| formula | symmetry | case | method | remark | result |
|---|---|---|---|---|---|
| La5Si2Sb | Fmmm | V_Sb (q = 0), simulation box of 32 atoms | HISS | doubtful: the cells may differ in a second way, such as a distortion that only some of them made, so their differences needn't come from the stated change | average DOS within approximately ±0.4 eV of the Fermi level 0.935 states/eV per atom |
| antiperovskite AlCe3C | - | - | HSE06 hybrid DFT | - | average DOS within approximately ±0.4 eV of the Fermi level 0.591 states/eV per atom; spin polarization near the Fermi level 13.13 %; largest local magnetic moment (spin contribution) 0.889 μ_B |
| BaNi2Al9 | P6/mmm | Cu substituting for Ni, 1 in 4 | r2SCAN meta-GGA | - | average DOS within approximately ±0.4 eV of the Fermi level 0.349 states/eV per atom |
| Nb | - | Mn_Nb, 1 of 54 replaced | r2SCAN meta-GGA | - | average DOS within approximately ±0.4 eV of the Fermi level 1.317 states/eV per atom |
| Co3Pd2Ni3 | P3m1 | - | r2SCAN meta-GGA | - | average DOS within approximately ±0.4 eV of the Fermi level 1.015 states/eV per atom; spin polarization near the Fermi level -70.90 %; largest local magnetic moment (spin contribution) 2.015 μ_B |
| Sc8P3S4 | C2/m | As_P (site 2 of 2), 1 of 6 replaced | HSE06 hybrid DFT | - | average DOS within approximately ±0.4 eV of the Fermi level 0.322 states/eV per atom |
| NbTaC2 | R3m | - | r2SCAN meta-GGA | - | average DOS within approximately ±0.4 eV of the Fermi level 0.121 states/eV per atom |
| Sn2Mg | R32 | Sn_Mg (q = 0), simulation box of 24 atoms | DFT (PBEsol) | doubtful | average DOS within approximately ±0.4 eV of the Fermi level 0.434 states/eV per atom |
| Zr3NiO | Cmcm | - | EV93 | - | average DOS within approximately ±0.4 eV of the Fermi level 0.712 states/eV per atom |
| ZnCu6Pt5 | Immm | - | r²SCAN+D3(BJ) | doubtful: the average over energy may be far from the value at the Fermi level itself, and can even change the other way | average DOS within approximately ±0.4 eV of the Fermi level 0.557 states/eV per atom |
| CsCl-type CoSi | Pm-3m | Nb_Co, 12.5% Nb doping | r2SCAN meta-GGA | - | average DOS within approximately ±0.4 eV of the Fermi level 0.405 states/eV per atom; spin polarization near the Fermi level -2.80 % |
| Sc4AsSe3 | I4/mmm | - | HSE06 hybrid DFT | - | average DOS within approximately ±0.4 eV of the Fermi level 0.369 states/eV per atom |
| Ga3Fe4V | I4/mmm | Ga_Fe (q = 0), simulation box of 32 atoms | r2SCAN meta-GGA | doubtful: it relaxed to a cell whose proportions differ from the given one's by over 8% | average DOS within approximately ±0.4 eV of the Fermi level 0.662 states/eV per atom; spin polarization near the Fermi level -45.88 %; net μ_spin per cell 26.91 μ_B; largest local magnetic moment (spin contribution) 2.524 μ_B |
| Sn4AsSeS2 | P2/m | Br_S (site 1 of 2), 1 of 8 replaced | HSE06 hybrid DFT | - | average DOS within approximately ±0.4 eV of the Fermi level 0.237 states/eV per atom |
| MoWTa2S8 | P3m1 | vanadium replacing Ta (site 1 of 2), 1 of 6 replaced | v2-sregTM | doubtful: the run may have ended in a false, metastable or unconverged electronic or spin state | average DOS within approximately ±0.4 eV of the Fermi level 0.281 states/eV per atom; spin polarization near the Fermi level -4.69 %; net μ_spin per cell 2.097 μ_B |
| IrCaO4 | P21/c | Os_Ir, 1 of 4 replaced | r2SCAN meta-GGA | - | average DOS within approximately ±0.4 eV of the Fermi level 0.387 states/eV per atom; spin polarization near the Fermi level 41.91 %; net μ_spin per cell 5.008 μ_B; largest local magnetic moment (spin contribution) 0.625 μ_B |
| Ta3W3C2N4 | P3m1 | Cl substituting for N (site 3 of 4), 1 in 16 | r2SCAN meta-GGA | - | average DOS within approximately ±0.4 eV of the Fermi level 0.231 states/eV per atom |
| Cu2LaSb2S2O4 | I4/mmm | - | r2SCAN meta-GGA | - | average DOS within approximately ±0.4 eV of the Fermi level 0.347 states/eV per atom |
| Hf4Se7Te | P3m1 | - | optB88-vdW | - | average DOS within approximately ±0.4 eV of the Fermi level 0.184 states/eV per atom |
| Zr5BN4 | I4/m | Ta_Zr (next to 1 B and 5 N), 1 of 15 replaced | HSE06 hybrid DFT | - | average DOS within approximately ±0.4 eV of the Fermi level 0.239 states/eV per atom |
| cubic Laves phase Cr2Nb | - | Ga_Nb, 1 of 8 replaced | DFT (PBEsol) | - | average DOS within approximately ±0.4 eV of the Fermi level 0.902 states/eV per atom |
| Pt9ZrMg2 | P4/mmm | V_Mg (q = 0), simulation box of 24 atoms | DFT-LDA | - | average DOS within approximately ±0.4 eV of the Fermi level 0.793 states/eV per atom |
| YZr2Ga9 | P4/mmm | neutral Ga vacancy (site 3 of 4), 24-atom cell | r²SCAN+SOC | - | average DOS within approximately ±0.4 eV of the Fermi level 0.337 states/eV per atom |
| RuV8 | I4/mmm | Nb_V (next to 2 Ru and 6 V), 1 of 24 replaced | HSE12s | doubtful: the cells may differ in a second way, such as a distortion that only some of them made, so their differences needn't come from the stated change | average DOS within approximately ±0.4 eV of the Fermi level 0.858 states/eV per atom |
| Zn3La2Mg3 | R3m | - | PBEsol+D3(BJ) | - | average DOS within approximately ±0.4 eV of the Fermi level 0.459 states/eV per atom |
| Fe3C | R-3c | B_C, 1 of 8 replaced | mTASK | - | average DOS within approximately ±0.4 eV of the Fermi level 0.456 states/eV per atom; spin polarization near the Fermi level -51.33 %; net μ_spin per cell 57.17 μ_B; largest local magnetic moment (spin contribution) 2.487 μ_B |
| Zr3Hf3CN3 | P1 | Ti_Zr (next to 2 C and 4 N), 1 of 9 replaced | r2SCAN meta-GGA | - | average DOS within approximately ±0.4 eV of the Fermi level 0.528 states/eV per atom |
| In2Ag8Mg | C2/m | - | DFT-LDA | - | average DOS within approximately ±0.4 eV of the Fermi level 0.281 states/eV per atom |
| Sn2GaIn9 | P4/mmm | In_Sn (q = 0), simulation box of 24 atoms | r2SCAN meta-GGA | - | average DOS within approximately ±0.4 eV of the Fermi level 0.465 states/eV per atom |
| Ca2InGaN2 | P4mm | Al substituting for Ga, 1 in 4 | v2-sregTM | - | average DOS within approximately ±0.4 eV of the Fermi level 0.117 states/eV per atom |
| Zr8C4O | P-4m2 | Si substituting for C (site 3 of 3), 1 in 8 | DFT (PBEsol) | - | average DOS within approximately ±0.4 eV of the Fermi level 0.573 states/eV per atom |
| RhV7 | Im-3m | - | r2SCAN meta-GGA | - | average DOS within approximately ±0.4 eV of the Fermi level 1.201 states/eV per atom |